First-principles data

- trigonal Cr2WRh9 (space group P-3m1, no. 164): PBEsol magnetic moment per atom 0.24 μB per atom
- FeNi2ZnN (space group P4/mmm): OFR2 magnetic moment per atom 0.36 μB per atom
- CuMn2InS4 (space group I-42m): PBEsol magnetic moment per atom 0.00 μB per atom
- rhombohedral BaIr (space group R-3m, no. 166), at 4 GPa: r2SCAN+SOC (remark: doubtful) magnetic moment per atom 0.00 μB per atom
- orthorhombic CoNiAgAl (space group Pmm2, no. 25): r²SCAN magnetic moment per atom 0.55 μB per atom
- trigonal PtTiTe3S (space group P3m1, no. 156), on the lattice of PtPdTe3S: HSE06+D3(BJ) magnetic moment per atom 0.05 μB per atom
- CoPd5 (space group P-62m): LDA magnetic moment per atom 0.61 μB per atom
- CrFe2ScN (space group P4/mmm): GAM magnetic moment per atom 0.33 μB per atom
- cubic MnRh (space group Pm-3m, no. 221), +2.4% biaxial strain in the (110) plane: PBEsol magnetic moment per atom 2.04 μB per atom
- cubic MgVFe4 (space group F-43m, no. 216): PBEsol (remark: doubtful) magnetic moment per atom 0.91 μB per atom
- CoGa2Se4 (space group I-42m): r²SCAN magnetic moment per atom 0.00 μB per atom
- cubic BaSrMnTeO6 (space group F-43m, no. 216): BEEF-vdW (remark: not the ground state) magnetic moment per atom 0.50 μB per atom